First-principles data

According to r²SCAN ΔSCF on r²SCAN+rVV10 geometries, a Cl atom (bonded to Ta of the surface) of the adsorbed product of the step MoO2Cl2 → MoO2Cl* + Cl* on clean, distorted cubic TaN(100) surface (coverage 0.65 per nm²) (remark: its lab check passed, but had no case like this; the thin slab distorts; the surface is metastable, as it has a lower form; the program warned about the relaxation's electronic state; the slab is probably too thin, so it may be 0.4 eV off; the product may have lower forms) has a Cl 2p3/2 binding energy (referenced to the Fermi level, calibrated to one measured line) of 198.25 eV.

At the r²SCAN ΔSCF on r²SCAN+rVV10 geometries level, a Cl atom (in Cl4Si2; bonded to Si; accepting an H bond from O; one of 3 alike) of the adsorbed product of the step O-H* + O-Si(SiCl3)Cl2* → (O)2Si(SiCl3)Cl* + HCl (earlier: Si2Cl6 binds at O-H and loses Cl as HCl; SiCl3 = trichlorosilyl) on hydroxyl-terminated α-Al2O3(0001) at a bridging OH coverage of 15.3 nm⁻² (coverage 0.73 per nm²) (remark: its lab check passed, but had no case like this; the product may have lower forms) shows a binding energy Eb of the chlorine 2p3/2 level with respect to the vacuum level of the surface without adsorbates (calibrated to one measured line) of 204.39 eV.

According to r²SCAN ΔSCF on r²SCAN+rVV10 geometries, a Cl atom (in Cl2OW; bonded to W) of reacted WOCl4 (split into Cl2OW (on Co and Si), Cl (on Si) and Cl (on Co and Si)) on Si-terminated bare CoSi2(111) surface (outermost trilayer Si-Co-Si) (coverage 0.91 per nm²) (remark: its lab check passed, but had no case like this; other products may be lower) has a Cl 2p3/2 binding energy (referenced to the Fermi level, calibrated to one measured line) of 197.87 eV.

According to r²SCAN ΔSCF on r²SCAN+rVV10 geometries, a Cl atom (bonded to Ge of the surface; accepting an H bond from O) of reacted HfCl4 (split into Cl3HHfO (with OH from the slab, on O) and Cl (on Ge)) on germanium (100) surface (2×1) whose dimers each carry one hydrogen atom and one OH group, with all the groups on the same side of the row (coverage 0.78 per nm²) (remark: its lab check passed, but had no case like this; other products may be lower) has a binding energy Eb of the chlorine 2p3/2 level with respect to the vacuum level of the surface without adsorbates (calibrated to one measured line) of 203.43 eV.